Computed values

| Crystal | Space group | System | Theory | Remark | Result |
|---|---|---|---|---|---|
| tetragonal Ag3Cu2 | P4mm | - | HSE06 | doubtful: it includes the strain energy of another functional's geometry | formation energy from the elements 0.05 eV per atom |
| orthorhombic SrSnS3 | Cmcm | neutral Sr self-interstitial (Sr_{i}), vs. pure elements, 30 atoms/cell | LAK | doubtful: it includes the strain energy of another functional's geometry | formation energy 1.40 eV |
| tetragonal NaBeP(100) surface | P4/nmm | film thickness 11.2 Å | PBEsol | - | surface energy γ 0.64 J/m² |
| β-BiTaO4 | - | Ru atom occupying a Ta lattice site (Ru_{Ta}) (site 1 of 2), 1-in-4 replacement | BLYP | doubtful: differences from other cells or methods may come from unequal k-meshes, smearings or other settings | maximum atom-resolved spin moment 1.712 μ_B |